Calculated properties

When Ag1 Sn3 Sr3 (C2/m, No. 12) is calculated with r²SCAN, the bulk modulus is 39 GPa.